First-principles data

When ordered Zn₀.₆₂₅Hg₀.₃₇₅Se₀.₅Te₀.₅ [Cm] is calculated with PET-OMAD-S+D3(BJ) (machine-learned potential), the bulk elastic modulus is 45 GPa.